Computed values

Task: estimate the DFT-r2SCAN result for an ordered alloy with Ti substituting for 1 of 16 Mo atoms in Mo (molybdenum) (space group Im-3m, cubic) (Mo<sub>15</sub>Ti (Pm-3m), neutral cell, [100] uniaxial tension with lateral and shear stresses relaxed).
Answer: stored elastic energy at 15% elongation 291.8 meV per atom and stored elastic energy at 17.5% elongation 361.4 meV per atom

Q: What does RPBE give for In diffusion along the symmetric tilt grain boundary of hcp Ru with boundary plane (10-11) and tilt axis [1-210] (remark: the same calculation in r2SCAN missed its lab check)?
A: The Q ∥ [1-210] (incl. any defect formation) is 3.30 eV, the Q ∥ [10-1-2] (incl. any defect formation) is 3.99 eV, the activation energy in the easiest direction minus the bulk value is -1.14 eV and the activation energy in the easiest direction minus the bulk value, plus the segregation energy is -1.47 eV.

Q: What does DFT-r2SCAN give for an In atom (bonded to 5 O; to 4 O without the defect; 3.63 Å from the defect) at interstitial H (charge -1; as H on metal; nearest metals Zn at 1.7 Å, Zn at 1.7 Å, Zn at 2.5 Å, Zn at 2.7 Å and In at 3.0 Å) in In-Ga-Zn oxide (amorphous, 2:1:3 metal atomic ratio) (remark: such values missed their lab check, which had only other elements; a learned potential made the glass; usually not the lowest form at this charge; includes a lasting rearrangement of the glass)?
A: The C_Q (e²qQ/h) of ¹¹⁵In is -256 MHz and the electric field gradient asymmetry parameter is 0.87.

Q: What does rev-vdW-DF2 give for the band of the symmetric C-H stretch of CH3 bonded to C (2 modes per cell) at the reacting site after the step O-AlMe(OiPr)* + H2O → O-Al(OH)(OiPr)* + CH4 (earlier: AlMe2(OiPr) monomer binds at O-H and loses Me as CH4) on OH-terminated amorphous InGaZnO<sub>4</sub> (6.9 OH nm⁻²) (in-plane cell area of 1.2 nm²) (remark: one small patch, and a learned potential made the glass; the product may have lower forms)?
A: The mean length of the bonds involved in the stretch is 1.103 Å.

Q: What does HSE06-D3//r2SCAN+rVV10 give for B<sub>2</sub>H<sub>6</sub> on the aminated (001) surface of monoclinic HfO<sub>2</sub>, carrying 3.8 bridging NH<sub>2</sub> and 3.8 bridging OH groups per nm² (not dissociated, surface concentration 0.95E14 cm-2) (remark: not checked against measurements; the surface is metastable, as it has a lower form)?
A: The E<sub>ad</sub> (negative values indicate attraction to the surface) is -0.46 eV.

Task: estimate the DFT-r2SCAN result for an interstitial tungsten atom in Ga<sub>7</sub>AlAs<sub>8</sub> (space group F-43m, cubic) (alloy with an ordered atomic arrangement).
Answer: tungsten Bader net charge at a total defect charge of +2 0.55 e, tungsten Bader net charge at a total defect charge of +1 0.32 e and tungsten Bader net charge at a total defect charge of 0 0.22 e

Task: estimate the r2SCAN on r2SCAN+rVV10 geometries result for a surface O atom (bonded to H and 2 Ti; 1.1 Å below the adsorbate-free surface's top heavy atom) beside the adsorbed product of the step O-TiCl3* + H2O → O-TiCl2(OH)* + HCl (earlier: TiCl4 binds at O-H and loses Cl as HCl) on hydroxylated anatase TiO<sub>2</sub>(001) at a terminal OH coverage of 4.7 nm⁻² (adsorbate coverage of 0.78 per nm²) (remark: the real surface's full reconstruction is left out; the product may have lower forms).
Answer: Bader effective charge of oxygen in the ground state -1.29 e and Bader atomic charge q(O) in the core-hole final state, hole charge counted -0.83 e

Task: estimate the harmonic transition-state theory on rev-vdW-DF2 result for CH<sub>3</sub>OH* → CH<sub>3</sub>O* + H* on Ir(111) precovered with 2.9 CH<sub>2</sub>CHCH<sub>2</sub>/nm² (in-plane cell area 1.03 nm²) (remark: this method missed its lab check on clean surfaces' barriers).
Answer: lg(k<sub>fwd</sub>/s⁻¹) at 200 °C 7.6, lg(k<sub>fwd</sub>/s⁻¹) at 300 °C 8.3, lg(k<sub>fwd</sub>/s⁻¹) at 400 °C 8.8 and 300 °C reverse rate constant per site at unit coverages, log10(k/s⁻¹) 7.9

Q: What does rev-vdW-DF2 give for CHNH adsorbed on Al-terminated Ni2Al3(10-11)?
A: The net Bader charge of the adsorbate is -2.23 e, the work-function difference between the surface with and without the adsorbate, one adsorbate per 1.21 nm² is -0.24 eV and the highest harmonic vibrational frequency of the adsorbate is 3358 cm-1.

Q: What does DFT-r2SCAN give for Rh on Ga's site in zinc-blende GaAs (space group F-43m) (in its lowest form at each charge)?
A: The elastic dipole P at charge -1, Fermi level at the valence band maximum, with P<sub>ij</sub> = P δ<sub>ij</sub> (positive for expansion of the host) is -0.3 eV.

Q: What does HSE06 on r2SCAN geometries give for a Zn atom (neighbours O at 1.92, 2.00 and 2.02 Å; H at 1.67 Å; nearest metal Zn at 2.86 Å; 1.67 Å from the defect) at interstitial H (charge -1; as H on metal; nearest metals Zn at 1.7 Å, In at 2.0 Å, Zn at 2.8 Å, In at 3.3 Å and Zn at 3.4 Å) in amorphous In-Ga-Zn oxide (In:Ga:Zn = 1:1:4) (remark: such values missed their lab check; a learned potential made the glass; usually not the lowest form at this charge)?
A: The C_Q (e²qQ/h) of ⁶⁷Zn is 27.2 MHz and the electric field gradient asymmetry parameter is 0.45.

Q: What does PBE0-D3(BJ)//ωB97X-D3(BJ) give for the gas-phase ion-pair formation e⁻ + CoCp(C2Me2) → Co(C2Me2)⁺ + Cp⁻ + e⁻ (C2Me2: 2-butyne) (remark: not checked against measurements; a ground state's spin is unsure)?
A: The thermodynamic threshold energy at 0 K is 8.05 eV.

Task: estimate the HSE06 on r2SCAN geometries result for a Ga atom (bonded to 5 O; 3.66 Å from the defect) at an O vacancy holding two H (charge 0; as two H on metals; the missing O was bonded to 3 Ga; nearest metals Ga at 2.1 Å, Ga at 2.3 Å, Ga at 2.9 Å, Zn at 3.0 Å and Ga at 3.2 Å) in amorphous In-Ga-Zn oxide (In:Ga:Zn = 1:4:1) (remark: such values missed their lab check; a learned potential made the glass; includes a lasting rearrangement of the glass).
Answer: C_Q(⁷¹Ga) -11.9 MHz

Q: What does r2SCAN ΔSCF on HSE06 geometries give for an O atom (bonded to 2 Si at 1.62 to 1.65 Å with an angle of 118°; 4.5 Å from the defect's centre; 0.5 Å into the amorphous SiO2 from the interface) at an O vacancy (charge 0; 1.7 Å into the amorphous SiO2 from the interface) in a stack of SiO2 on 4H-SiC(11-20) (remark: atoms' shifts narrowly missed their lab check; one small model of the interface)?
A: The O 1s core-level shift relative to the same atom in the defect-free structure is 0.00 eV.

Task: estimate the DFT-r2SCAN result for an In atom (bonded to 5 O; to 6 O without the defect; 3.14 Å from the defect) at an O vacancy holding two H (charge 0; as two H on metals; the missing O was bonded to 3 Ga; nearest metals Ga at 1.9 Å, Ga at 1.9 Å, Ga at 2.1 Å, Ga at 3.1 Å and Ga at 3.6 Å) in amorphous In-Ga oxide (In:Ga = 1:5) (remark: such values missed their lab check, which had only other elements; a learned potential made the glass).
Answer: C_Q (e²qQ/h) of ¹¹⁵In -279 MHz and electric field gradient asymmetry parameter 0.50

Q: What does r2SCAN+rVV10 give for the band of the rock of CH3 bonded to N (the 2nd highest in wavenumber of 4 such; one mode per cell) at the reacting site after the step SiMe3(NMe2) → SiMe3* + NMe2* on adsorbate-free α-quartz SiO<sub>2</sub>(0001) closed by ≡Si-O-Si≡ bridges (in-plane cell area of 1.4 nm²) (remark: such values missed their lab check in r2SCAN+rVV10; the product may have lower forms)?
A: The harmonic frequency is 1157 cm-1 and the vibrational wavenumber in the harmonic approximation with hydrogen exchanged for deuterium is 928 cm-1.

Task: estimate the optB88-vdW//rev-vdW-DF2 result for the reaction Rh(acac)(CO)<sub>2</sub>* → Rh(CH<sub>3</sub>C(O)CHC(CH<sub>2</sub>)O)(CO)<sub>2</sub>* + H* on Rh(211) precovered with 5.6 CH<sub>3</sub> per nm² (1.78 nm² cell, acac: acetylacetonate) (remark: the same calculation in rev-vdW-DF2 missed its lab check on clean surfaces' barriers).
Answer: transition-state energy relative to the adsorbed reactant 0.62 eV and apparent activation barrier, referenced to the gas-phase reactant -1.71 eV

Q: What does binary-encounter-Bethe (BEB) theory on G0W0 levels//ωB97X-D3(BJ) give for gaseous C2H3 (name: vinyl radical) (remark: not checked against measurements)?
A: The energy of the electron-impact ionisation cross-section maximum is 72 eV.

Task: estimate the transition-state theory on RPBE//r2SCAN+rVV10 result for the reaction SbH2* → SbH* + H* (decomposition of an adsorbed fragment; the group's H moves to a surface Si atom that is three or more bonds from its site, and its Sb atom bonds to a surface Si atom that is bonded to its site) at the two atoms of one dimer (Si-SbH2 and Si-H) on otherwise clean Si(001)-2×1 (2.36 nm² cell) (remark: r2SCAN+rVV10 missed its lab check on barriers; a bare dimer is flat rather than buckled in some state; a spin crossing wasn't calculated; its electronic state is in doubt; the forward barrier counts from a state in which a bond has already changed).
Answer: decadic logarithm of the kinetic constant in 1/s for an intermediate crossing the barrier at 400 °C 7.4, decadic logarithm of the kinetic constant in 1/s for an intermediate crossing the barrier at 600 °C 8.6, decadic logarithm of the kinetic constant in 1/s for an intermediate crossing the barrier at 800 °C 9.3 and decadic logarithm of the kinetic constant in 1/s for an intermediate crossing the barrier at 1000 °C 9.8

Q: What does DFT-PBEsol give for the band of the antisymmetric N-H stretch of weakly hydrogen-bonded NH2 bonded to Si (one mode per cell) at the reacting site after the step Ru(chd)(CO)3 → Ru(chd)(CO)2* + CO (chd = 1,3-cyclohexadiene) on β-Si<sub>3</sub>N<sub>4</sub>(0001) (NH<sub>2</sub>: 6.0 nm⁻², NH: 6.0 nm⁻²) (in-plane cell area of 1.5 nm²) (remark: the product may have lower forms)?
A: The mean length of the bonds involved in the stretch is 1.021 Å.

Q: What does TASK give for N substituting for O near the SiO<sub>2</sub>/Al<sub>0.25</sub>Ga<sub>0.75</sub>N interfaces on both polar faces (Al<sub>0.25</sub>Ga<sub>0.75</sub>N(0001) metal face/a-SiO<sub>2</sub> interface 1, 2.2 Å into the SiO<sub>2</sub>, at a site bonded to 2 Si) (remark: one site in one model; one charge is only metastable; the same calculation in HSE06 missed its lab check)?
A: The ε(+1/0) − E<sub>VBM</sub>, Al<sub>0.25</sub>Ga<sub>0.75</sub>N is -0.17 eV.

Q: What does transition-state theory on r2SCAN+rVV10 give for the reaction W-O + HBr → W-Br + H-O of one molecule with one W-O bond in WO<sub>3</sub> in the amorphous state (at one 1.7 Å bond picked for a low transition state, with the attacked W bonded to 5 O, and the leaving O to 1 W) (remark: not checked against measurements; a learned potential made the glass; its cells are open ones, with large voids; the search is unsure in glasses with a metal; rough, as the saddle's unstable mode wasn't resolved; the attacked bond doesn't fully break; no tunnelling or back reaction)?
A: The log10 of the rate constant in s⁻¹ from the pre-reaction complex at 400 °C is 10.3, the log10 of the reaction rate per bond in s⁻¹ at 400 °C, in equilibrium with the gas at 1 bar is 6.5, the log10 of the rate constant in s⁻¹ from the pre-reaction complex at 900 °C is 10.9 and the log10 of the reaction rate per bond in s⁻¹ at 900 °C, in equilibrium with the gas at 1 bar is 6.0.

Task: estimate the DD-PBE0 on HSE06 geometries result for a lithium–zinc defect pair (Li<sub>i</sub>–Zn<sub>Ga</sub>) in monoclinic gallia (charge +1, spin 1/2, on the Ga site with 4 O at a mean 1.84 Å, about C1 symmetry, nucleus: Ga with 4 O at 1.81 to 1.90 Å, 1.9 Å from the atom with the most spin).
Answer: C<sub>Q</sub>(⁶⁹Ga) 30.3 MHz and spin density integrated over the atom's Voronoi cell -0.004 electrons

Task: estimate the DFT-r2SCAN result for an interstitial cobalt atom in AlN (aluminium nitride) (+1 charge state with 2 unpaired e⁻).
Answer: smallest eigenvalue of the on-site force-constant matrix of Co 9.1 eV/Å², Co self-force constant in the principal direction of intermediate stiffness 20.2 eV/Å² and on-site IFC of Co (stiffest axis) 20.2 eV/Å²

Task: estimate the r2SCAN on r2SCAN+rVV10 geometries result for the reaction Al-O + H2 → Al-H + H-O of one molecule with one Al-O bond in Al<sub>3</sub>O<sub>3</sub>N in the amorphous state (a single 1.79 Å bond taken as typical, Al under attack has 2 Al–O and 2 Al–N bonds, leaving O bridges 3 Al with angles of 119° and 139° to the attacked bond) (remark: barely checked against measurements; a learned potential made the glass; other bonds change too; probably about 0.2 eV too low, to judge by coupled cluster on molecules; the search is unsure in glasses with a metal; includes the molecule's move from another atom, where it may react more easily; the attacked bond doesn't fully break).
Answer: transition-state energy above the molecule's lowest state beside the bond 1.65 eV

Q: What does r2SCAN ΔSCF on r2SCAN+rVV10 geometries give for a C atom (in C6H8N, which has no bond to the surface; bonded to H and 2 C; one of 5 alike) of reacted aniline (turned into C6H8N (with H from the slab, with no bond to the surface)) on GaN(0001) with 0.75 ML OH and 0.25 ML H<sub>2</sub>O together capping every top Ga atom (adsorbate coverage of 0.95 per nm²) (remark: its lab check passed, but had no case like this; the slab has an unscreened polarization field; the surface is metastable, as it has a lower form; the slab's own field lowers the top's lines by roughly 0.2 eV against the substrate's; other products may be lower)?
A: The E<sub>B</sub>(C 1s) (adsorbate-free surface E<sub>vac</sub> = 0, calibrated to one experimental line) is 290.24 eV.

Q: What does r2SCAN ΔSCF give for Nb on Zr's site next to Si on Zr's site in monoclinic ZrO2 (space group P21/c) (charge +1, atom: Si with 4 O at 1.64 to 1.71 Å, part of the defect) (remark: such values missed their lab check; the frozen core may make Si's shifts 10 to 20% too large)?
A: The Si 2p BE shift referenced to the silicon-on-zirconium defect with charge 0 is 0.03 eV, the initial-state contribution to the Si 2p core-level shift relative to substitutional Si on the Zr site in charge state 0 is 0.01 eV and the final-state contribution to the Si 2p core-level shift relative to Si on the Zr site in charge state 0 is 0.02 eV.

Q: What does rev-vdW-DF2 give for an ordered monolayer of the thiol C6H6S (R-SH → RS* + ½ H2, R = phenyl) on bare θ-TaN(0001), ending in Ta (remark: this kind of calculation missed its lab check; at one density or more, a ring has leant over, and binds through its carbons)?
A: The optimal packing density among 3.36, 3.84 and 4.48 (lowest energy per molecule) is 3.36 molecules/nm².

Q: What does HSE06-D3(BJ)//r2SCAN+rVV10 give for the etch reaction LaF3(s) + 3 H2O(g) → La(OH)3(g) + 3 HF(g) of bulk LaF3 (space group P-3c1) (remark: only r2SCAN+rVV10 has a lab check's verdict)?
A: The energy of the overall reaction per atom removed is 6.50 eV.

Q: What does DFT-r2SCAN give for Cl_C at a 90° C-core Shockley partial on the (0001) basal plane of SiC (carborundum) (space group P6<sub>3</sub>mc, hexagonal) (4H polytype, Burgers vector 1/3⟨1-100⟩, line along ⟨11-20⟩, glide plane (0001), core structure: glide set, with the single-period reconstruction, one defect per 12.3 Å of line) (remark: this method missed its lab check in Si; the clean core has a lower form, which was corrected for)?
A: The binding energy to the dislocation (positive = attractive) for a mid-gap Fermi level, charge state +1 at the core and +3 in the bulk is 3.25 eV, the dislocation binding energy of the defect with charge +2, positive if attractive is 3.00 eV, the dislocation binding energy of the defect with charge +1, positive if attractive is 3.82 eV and the dislocation binding energy of the defect with charge -1, positive if attractive is 5.14 eV.

Task: estimate the ωB97M-V/C-PCM//B3LYP-D4 with no outer waters result for the aqueous equilibrium [TeO(OH)2(H2O)] + C3H4O4 ⇌ [Te(C3H3O4)(OH)3] + H2O (ligand, in any protonation state: malonate) (remark: not checked against measurements, and ωB97M-V/SMD's mean absolute error on binding constants is 9.3 log units).
Answer: logarithm of the equilibrium constant (log_10 K) at 25 °C 4.9

Q: What does DFT-r2SCAN give for wurtzite GaN with Sr on 8.33% of the cation sites and Sn on 8.33% of the cation sites (stress-free, one quasi-random Ga40Sr4Sn4N48 cell) (remark: not checked against measurements)?
A: The static relative permittivity ε<sub>r</sub> normal to c at constant strain is 10.76 and the c-axis static dielectric constant, strain-clamped is 12.06.